{"compound": "a 5-layer stack of BN in Ab Bc Ab Ba Ac stacking", "system": "sites lettered from the bottom, anions in capitals", "method": "HSE06 on r2SCAN+rVV10 geometries", "remark": "not checked against measurements", "calculated energy gap [eV]": 5.64}